Calculated properties

copper iron zirconium sulfide Cu6Fe2ZrS8 (P-4m2) by r2SCAN meta-GGA (remark: not the ground state) => DOS spin polarization near E_F 28.41 %, maximum local spin moment 3.220 Bohr magnetons
intermetallic Fe3Pt2Pd5 (P4/mmm) by GGA-PBEsol => DOS spin polarization near E_F -32.36 %, maximum local spin moment 3.006 Bohr magnetons, orbital moment of the most magnetic element 0.066 Bohr magnetons
S3Se5Ti3V (P3m1) by GAM => DOS spin polarization near E_F 8.94 %, maximum local spin moment 1.374 Bohr magnetons
barium vanadium oxide BaV3O8 (C2/m), -1% (001) biaxial strain by BEEF-vdW => DOS spin polarization near E_F 90.81 %, maximum local spin moment 0.859 Bohr magnetons
barium ruthenium lead sulfide Ba2RuPbS6 (P4/mmm), P = 2 GPa by GGA-PBEsol (remark: doubtful) => DOS spin polarization near E_F -41.67 %
MoReS4 (P-6m2) by vdW-DF-cx => DOS spin polarization near E_F 10.86 %, maximum local spin moment 0.280 Bohr magnetons
CuFeGa2Ir2Ti2 (P-4m2), P-4m2-type order, 67% pairs of dissimilar atoms by r2SCAN meta-GGA (remark: doubtful) => DOS spin polarization near E_F 13.15 %, maximum local spin moment 1.886 Bohr magnetons
CeIrAl4Sn2 (P4/mmm) by mBEEF => DOS spin polarization near E_F 54.63 %, maximum local spin moment 1.093 Bohr magnetons